Simulation summary

CH₃C(CH₂)(CH₃)N on the (110) surface of molybdenum precovered with 7.1 chlorine atoms per nm², 1.12 nm² surface supercell; rev-vdW-DF2 (remark: the layer rearranges into a higher form than its reference, and a lower one may exist); shortest bond from adsorbate C to surface Mo 2.25 Å; shortest bond from adsorbate N to surface Mo 2.08 Å; longest C-C bond length within the adsorbate 1.55 Å; C-N bond length within the adsorbate 1.51 Å
CCHCHCHCC adsorbed on Mo/N-terminated β-Mo2N(001); rev-vdW-DF2; shortest bond from adsorbate C to surface Mo 2.12 Å; longest C-C bond length within the adsorbate 1.44 Å; longest C-H bond length within the adsorbate 1.10 Å